Simulation summary

compound  space group  theory  lowest Γ-point phonon frequency excluding acoustic modes (imaginary reported as negative) [cm⁻¹]
NaAlVO4  I-4  DFT (r2SCAN)  126.3